- Ga2B3N4Sb (R3m, no. 160): PBE+D3(BJ) volume 10 Å³ per atom
- Sc2ZnO4 (Fd-3m): MACE-MPA-0 (machine-learned potential) volume 12 Å³ per atom
- ordered GaSe0.5S0.5 (P-6m2, no. 187): r²SCAN+D4 elastic constant C33 33.36 GPa, elastic constant C44 8.67 GPa, Poisson's ratio (Hill average) 0.241
- InGa4AsSb4 (R3m): GGA-PBEsol volume 29 Å³ per atom